Within r2SCAN, HfMoCSi in #160 is found to have a DOS within ~0.2 eV of E_F of 0.274 states/eV per atom and a Fermi velocity averaged over the Fermi surface of 3.625 10⁵ m/s.
Within r²SCAN+rVV10, CoFe in #166 is found to have a DOS within ~0.2 eV of E_F of 0.745 states/eV per atom, a Fermi velocity averaged over the Fermi surface of 3.602 10⁵ m/s, a spin polarization P close to the Fermi level of -66.91 % and a largest atomic spin magnetic moment of 2.731 μB. In the lab, CoFe (Pm-3m) shows an ordered moment of 2.9 μB (for Fe, ordered alloy, neutron diffraction and magnetometer).
Within PBE, Si₂CGe in #31 (-0.75% biaxial strain in the (001) plane) is found to have a DOS within ~0.2 eV of E_F of 0.136 states/eV per atom.
Within rev-vdW-DF2, AgZr₂ in #139 is found to have a DOS within ~0.2 eV of E_F of 0.640 states/eV per atom.